HSE06 at r²SCAN's lattice predicts that the sulfur–fluorine complex (S_N–F_i) in wurtzite gallium nitride (q = 0, point group Cs) has an average distance between the defect F atom and 2 neighboring Ga atoms of 1.986 angstrom.